Simulation summary

Compound	Symmetry	System	Method	Remark	Result	expt.
GaAlIn2O6	No. 8	-	PBE0@PBE	-	theoretical band gap 3.6 eV	-
CoSbS	P213	-	PBEsol	-	electron effective mass 6.34 electron masses	-
CsCl-type ScAl	-	-	PBE	-	density of states within about 0.4 eV of the Fermi level 0.515 states/eV per atom	-
Ca3AsCl3	No. 221	neutral interstitial Cl, 28-atom supercell	r2SCAN	-	largest shift of a host atom 0.796 Å	-
cuprite-type Ag2O	Pn-3m	-	LDA	-	lattice constant a 4.639 Å	a = 4.72 Å (cuprite)
VTiO4	Cmmm	-	BLYP	-	volume 11 Å³ per atom	-
FeCu4Al5	P4/mmm	(101) surface, 5.7 Å film	LDA	doubtful	density of states within about 0.2 eV of the Fermi level 0.559 states/eV per atom	-
In5GaAs2P4	Pm	-	WC	-	electron effective mass 0.04 electron masses	-
SnBiSbS4	R3m	-	r²SCAN+rVV10	-	theoretical band gap 0.6 eV	-
CoPd	R-3m	(11-20) surface, 6.7 Å film	PBE	-	density of states within about 0.2 eV of the Fermi level 1.294 states/eV per atom; spin polarisation near the Fermi level -72.51 %; largest spin moment on one atom 2.011 μB	-
(110)-oriented anatase HfO2 surface	No. 141	d_slab = 7.0 Å	HSE06@PBE	-	electron affinity 2.1 eV	HfO2 (phase not stated): electron affinity = 2.7 eV
(010)-oriented BaSr surface	No. 65	d_slab = 10.1 Å	MACE-MPA-0 (machine-learned potential)	-	surface energy 0.3 J/m²	-
Th2CeO6	No. 71	neutral Ce-site vacancy, supercell size: 36 atoms, reference: pure elements	SevenNet-l3i5+D3(BJ) (machine-learned potential)	-	formation energy 17.4 eV	-
HfTiGe2	Amm2	(010) surface, 3.8 Å film	PBEsol	-	work function 4.1 eV	-
GeC	No. 156	neutral Ge-site vacancy (site 4 of 5), 30-atom host supercell, C-rich regime	LDA	doubtful: it includes the strain energy of another functional's geometry	formation energy 8.1 eV	-
(11-20)-oriented Si2GeSn surface	No. 156	8.2 Å layer with hydrogen surface passivation	PW91	doubtful: it includes the strain energy of another functional's geometry	surface energy relative to the bulk and H2 molecules 0.080 J/m²	-